First-principles data

At the r²SCAN+rVV10 level, ordered Cs0.5Rb0.5SnI3 (No. 194) shows a ΔHf of -1.00 eV per atom. According to r²SCAN, the Rb-Ba compound Rb3Ba (No. 166) has a calculated density of 1.92 g/cc, an energy above the convex hull of competing phases of 74 meV/atom, a cohesive energy of the solid of 1.00 eV per atom and a total density of states (TDOS) at EF of 1.12 per eV per atom. At the r²SCAN+rVV10 level, AgAuBr2 (P-42m) shows a ΔHf of -0.25 eV per atom. At the r²SCAN+U level, the manganese chromium niobium oxide MnCr2NbO8 (No. 44) shows a cell volume per atom of 10.1 Å³ per atom. According to r²SCAN, the rubidium lutetium sulfide RbLuS2 (No. 194) has a shear elastic modulus of 31 GPa and a Young modulus of 77 GPa. According to HSEsol, Ba2ZnAs2 (Ibam) has a calculated smallest valence-to-conduction band separation at the same k-point of 1.24 eV, a calculated density of 5.47 g/cc and an energy above the convex hull of competing phases of -64 meV/atom. According to GGA-PBE, Ca8GeC (No. 225) has a max. atomic moment of 0.21 μB, a magnetization of 0.09 T, a modulus of the electron spin polarization P(EF) of 49 % and an E(lowest non-FM order) − E(FM) of 12 meV per magnetic atom. According to PET-OMat, Reuss's bound at 300 K (on a structure that the potential relaxed and DFT didn't), FePaO4 (I41/amd) has a Reuss bulk modulus at 300 K from a machine-learning interatomic potential of 177 GPa.